Simulation summary

HfO2 in the tetragonal P42/nmc structure with Be replacing 3.12% of the cations, charge-balanced by vacancies on 1.56% of the O sites, clamped to the polar phase's (111) plane at 0% biaxial strain, in its own lowest orientation, one quasi-random Hf31BeO63 cell by r2SCAN+rVV10 (remark: the tetragonal cell is distorted, and is tetragonal only on average) -> average bond length of Be 1.661 Å
hexagonal La2O3 in P-3m1, Al on La's site next to a vacancy of La, charge -3, C1 but nearly Cs symmetry, local vibrational mode: the 3rd highest of 4 by RPBE at r2SCAN's lattice (remark: its lab check passed, but had no case like this) -> harmonic wavenumber 617 1/cm
reaction Al(CH3CH(CH2)CH3)Cl2* → Al(CH3CH(CH2)CH3)Cl* + Cl* on Al/Cu-terminated η2-CuAl(001) (axes b < c < a) by rev-vdW-DF2 (remark: this method missed its lab check) -> activation energy (Ea) relative to the adsorbed reactant state 0.58 eV, apparent activation energy relative to the gas-phase reactant -1.64 eV
AlN(0001) with 0.75 F per top-layer Al atom, N atom (bonded to H and 2 C, and to Al of the surface; donating 2 H bonds to F) of intact adsorbed HNMe2, coverage 1.00 per nm² by PBEsol ΔSCF on r2SCAN+rVV10 geometries (remark: not checked against measurements; the slab has an unscreened polarization field; a bond of the surface opens) -> ΔEB(N 1s) vs. gas-phase HNMe2 N bonded to H and 2 C 1.27 eV
amorphous HfO2 on amorphous In2O3, added Al atom (bonded to 5 O at 1.80 to 2.05 Å; 3.1 Å into the amorphous In2O3 from the interface) at Al on In's site with added H (charge +1; 3.5 Å into the amorphous In2O3 from the interface) in a stack by HSE06 ΔSCF (remark: atoms' shifts narrowly missed their lab check; one small model of the interface; includes a wider rearrangement of the stack) -> Al 2p core level to amorphous In2O3 VBM energy separation (calibrated to one measured peak) 71.66 eV
Si2H6* → SiH3SiH2* + H* on F-precovered, Si-terminated NbSi2(10-12) (16.3 F/nm²), 1.53 nm² cell by harmonic transition-state theory on r2SCAN+rVV10//rev-vdW-DF2 (remark: the same calculation in rev-vdW-DF2 missed its lab check on clean surfaces' barriers; the surface itself rearranges; it may split as it lands; the layer has a lower arrangement that the search missed; the layer rearranges into a higher form than its reference, and a lower one may exist; may include a further rebuilding of the surface) -> log10 k_fwd (s⁻¹) at 200 °C -5.8, log10 k_fwd (s⁻¹) at 300 °C -2.8, log10 k_fwd (s⁻¹) at 400 °C -0.6
TiI4* → TiI3* + I* on the Al-terminated Al3Ti(110) surface with 3.6 CH3CH(CH2)CH3/nm² preadsorbed, 1.4 nm² cell by harmonic transition-state theory on rev-vdW-DF2 (remark: this method missed its lab check on clean surfaces' barriers; any barrier to entering the layer is left out; may be too fast, as any rise to the separated fragments isn't counted) -> log10 γ (reaction probability per gas-phase collision with the surface, no blocking by the layer, 300 °C) -6.6
cubic Sc2O3, V_O–Mg_Sc, in its lowest form at each charge by DFT-HSE06 (remark: not checked against measurements) -> formation energy relative to the unstrained crystal at -1.5% hydrostatic volume strain, charge -1, Fermi energy at the valence band edge -15 meV, formation energy relative to the unstrained crystal at +1.5% hydrostatic volume strain, charge -1, Fermi energy at the valence band edge 4 meV, E_f(ε) − E_f(0) for charge state q = -1 with EF at the VBM, biaxial strain ε = -2% in the (001) plane, most favorable orientation -137 meV, E_f(ε) − E_f(0) for charge state q = -1 with EF at the VBM, biaxial strain ε = +2% in the (001) plane, most favorable orientation -120 meV, change in defect formation energy at -1% strain under uniaxial stress along [110] for charge state -1, most favorable orientation, Fermi level at the VBM -30 meV, change in defect formation energy at +1% strain under uniaxial stress along [110] for charge state -1, most favorable orientation, Fermi level at the VBM -26 meV
diamond cubic Si, Te_Si–Bi_Si, net spin 1 μB at charge +2 and 0 μB at charge +1 by DFT-r2SCAN (remark: one charge is never the lowest (negative U); it has rearranged away from the named sites; the pair isn't bound at some charges; one charge would lose its carrier to a band; from an extrapolated curve; such values missed their lab check) -> Franck–Condon shift dFC in charge state +2, from the geometry of charge state +1 0.34 eV, Huang–Rhys factor on the q = +2 potential energy surface, starting from the q = +1 structure 54
InGaZnO4 with an amorphous structure, O vacancy with one H 3.5 Å away (charge 0; as H on metal; the missing O was bonded to 1 In, 1 Ga and 2 Zn; the metals nearest to the vacant site are Zn at 1.6 Å, Ga at 2.1 Å, Zn at 2.2 Å, Zn at 2.2 Å and Zn at 3.6 Å) by DFT-r2SCAN (remark: not checked against measurements; a learned potential made the glass; this form is never the stable one in HSE06) -> standard deviation σ of the entire In, Ga and H hyperfine pattern in ESR 9.8 mT, root-mean-square width of the entire electron spin resonance spectrum arising from indium, gallium and hydrogen hyperfine interactions (neglecting the nucleus that broadens it most) 5.5 mT, spin PR (fraction of the ~170-atom supercell) 0.086
hydrogen-passivated Si0.5Ge0.5(100)-2×1 surface with a single H bonded to every dimer atom, etch step (*Ge)2(*SiH)Ge• + CH3Cl(g) → (*Ge)2(*SiH)GeCl + CH3(g) (the dangling bond taking Cl from CH3Cl), 1.22 nm² cell by rev-vdW-DF2//r2SCAN+rVV10 (remark: r2SCAN+rVV10 missed its lab check on barriers; one random arrangement of the alloy; semilocal DFT tends to lower or remove radicals' barriers) -> intrinsic activation barrier (referenced to the adsorbed reactants) 0.45 eV, TS energy relative to isolated reactants 0.20 eV, transition-state energy relative to the adsorbed products 0.16 eV, largest forward energy span between any two states of the reaction profile, including desorption 0.45 eV
outward diffusion of nitrogen at the Al-terminated γ-TiAl(110) surface, indices of the four-atom cell, 1.5 N atoms/nm², from its most stable site up to 2.15 Å deep to that on the surface by BEEF-vdW + harmonic transition-state theory on rescaled rev-vdW-DF2 geometries and vibrations (remark: not checked against measurements) -> decadic logarithm of the 200 °C rate coefficient in s⁻¹ -6.1, decadic logarithm of the 300 °C rate coefficient in s⁻¹ -2.8, decadic logarithm of the 400 °C rate coefficient in s⁻¹ -0.4